Simulation summary

## CsLiGeF6 (space group #149)
HISS results
remark: without LO-TO splitting
highest optical phonon frequency at Γ: 638 cm-1